Calculated properties

## thermal ALD of MoSi₂ films on a (101̄1)-oriented, Si-terminated hexagonal MoSi₂ substrate by successive exposures to MoO₂Br₂ and SiH₃N(CH₃)₂, doses: 10 Pa for 2 s then 100 Pa for 10 s, with 5 s purges
a mean-field microkinetic model on r2SCAN+rVV10//rev-vdW-DF2 (worse than guessing on published processes) results
remark: this model missed its lab check; some by-products' volatility is assumed; saturation is unsure, as dense layers rebuild the surface; no growth of MoSi2, with solid SiO2 favoured; that may be false, as this functional puts deposition too far uphill
net number of Mo atoms deposited per unit area per cycle at 400 °C: 0.00 atoms/nm²
net number of Si atoms deposited per unit area per cycle at 400 °C: 0.00 atoms/nm²

## diamond cubic Si [Fd3̄m], chromium-gallium pair (Crᵢ–Ga_Si), charge 0, spin 5/2, about C3v symmetry, nucleus: Si with 4 Si at 2.36 Å, 4.53 Å from the atom with the most spin, mean of 3 alike
r2SCAN on HSE06 geometries results
Voronoi spin population of the atom: 0.009 electrons

## HfZrO₄ [Pc], oxygen-tungsten pair (Oᵢ–W_Hf), polar orthorhombic phase, Hf and Zr in alternate (001) planes, charge +1, spin 1/2, about C1 symmetry, nucleus: O with 1 W at 1.91 Å, 1 O at 1.97 Å, 1 Hf at 2.18 Å and 1 Zr at 2.46 Å, part of the defect, 1.97 Å from the atom with the most spin
HSE06 results
remark: this charge is never the stable one
isotropic part of the ¹⁷O hyperfine tensor: -70.1 MHz
electron–nuclear dipolar coupling constant T for ¹⁷O (A∥ = A_iso + 2T): -59.8 MHz
Voronoi spin population of the atom: 0.358 electrons
local s-channel spin population (PAW-sphere projection): 0.011 electrons
spin-up minus spin-down p occupation in the atom's PAW sphere: 0.313 electrons

## amorphous ternary oxide containing gallium and zinc in a mole ratio of 5 to 1, O atom (bonded to 4 Ga at 1.86 to 2.18 Å), pristine structure from quench run 4
HSE06 on r2SCAN geometries results
remark: such values missed their lab check; a learned potential made the glass
¹⁷O NMR quadrupolar coupling parameter C_Q: 3.43 MHz

## decomposition of SiH₃Cl* to SiH₂Cl* + H* over silicon-terminated NbSi₂(101̄2) with preadsorbed bromine (6.5 atoms/nm²), lateral cell area: 1.53 nm²
r2SCAN+rVV10//rev-vdW-DF2 results
remark: the same calculation in rev-vdW-DF2 missed its lab check on clean surfaces' barriers; the surface itself rearranges; the layer rearranges into a higher form than its reference, and a lower one may exist; getting through the layer probably has a higher barrier; it binds differently on the clean surface
transition-state destabilization relative to the clean surface, both energies referenced to the gas (positive = less stable): 1.58 eV

## baddeleyite-type HfO₂, tungsten-barium pair (W_Hf–Ba_Hf), charge +1, spin 1/2, about C1 symmetry, nucleus: Hf with 7 O at 2.00 to 2.79 Å, 2.79 Å from the atom with the most spin
PBEsol on HSE06 geometries results
remark: a lower, rearranged state exists; the isotropic part lacks core polarization
A_iso(¹⁷⁷Hf): -11.4 MHz
dipolar ¹⁷⁷Hf hyperfine coupling constant T (A∥ = a_iso + 2T): 0.05 MHz

## ZnO in the zinc blende structure with lithium occupying 8.33% of the cation sites and compensating vacancies at 4.17% of the oxygen sites, no applied stress, one SQS realization with cell contents Zn₄₄Li₄O₄₆
r2SCAN+rVV10 results
remark: not checked against measurements
relative energy (wurtzite phase = 0): 17.6 meV per formula unit

## Al₂SbAs [P4̄m2], aluminum-site nickel, ordered alloy
r2SCAN+rVV10 results
Bader charge of the Ni atom in charge state 0: 0.19 e
Bader charge of the Ni atom in charge state -1: 0.25 e

## amorphous ternary oxide containing indium and zinc in a mole ratio of 5 to 1, In atom (bonded to 6 O; 3.68 Å from the defect) at interstitial H (charge -1; as H on metal; nearest metals Zn at 1.7 Å, In at 2.0 Å, Zn at 2.5 Å, Zn at 3.2 Å and In at 3.3 Å)
LAK on r2SCAN geometries results
remark: such values missed their lab check, which had only other elements; a learned potential made the glass; usually not the lowest form at this charge; the sign means little, as η is near 1
¹¹⁵In quadrupolar coupling constant C_Q: 157 MHz

## stibnite Sb₂S₃, sulfur-site arsenic, substituting at Wyckoff site 4c with 3 Sb around it at a mean 2.72 Å, best-case growth environment for doping, As at -0.06 eV and S at -0.53 eV versus their elemental reservoirs
r2SCAN+rVV10 with HSE06 band edges results
remark: not checked against measurements
formation energy E_f of the defect with charge +4 for a Fermi level at the top of the valence band: -1.46 eV
formation energy E_f of the defect with charge +3 for a Fermi level at the top of the valence band: -0.72 eV
formation energy E_f of the defect with charge +2 for a Fermi level at the top of the valence band: 0.45 eV
formation energy E_f of the defect with charge +1 for a Fermi level at the top of the valence band: 0.55 eV
formation energy E_f of the defect with charge 0 for a Fermi level at the top of the valence band: 1.42 eV
formation energy E_f of the defect with charge -1 for a Fermi level at the top of the valence band: 1.63 eV

## α-GaN, gallium-site technetium, charge +2, spin 1, about C3v symmetry, nucleus: N with 1 Tc at 1.92 Å and 3 Ga at 2.03 Å, 1.92 Å from the atom with the most spin
DD-PBE0 on HSE06 geometries results
isotropic ¹⁴N hfcc: -0.91 MHz
¹⁴N anisotropic hyperfine constant b (A∥ = a + 2b): -1.71 MHz
quadrupolar coupling constant C_Q for nitrogen-14: 0.66 MHz
Voronoi spin population of the atom: 0.100 electrons

## amorphous 2:1:3 indium-gallium-zinc oxide, O atom (neighbours Zn at 1.98 Å (which has 4 O), In at 2.05 Å (4 O), In at 2.22 Å (6 O); 2.28 Å from the defect) at an O vacancy (charge +2; the missing O was bonded to 3 In and 1 Zn; nearest metals Zn at 2.1 Å, In at 2.2 Å, In at 2.4 Å, In at 2.6 Å and In at 3.5 Å)
r2SCAN results
remark: such values missed their lab check; a learned potential made the glass; includes a lasting rearrangement of the glass
¹⁷O NMR quadrupolar coupling parameter C_Q: 3.25 MHz
electric-field-gradient (EFG) asymmetry η: 0.42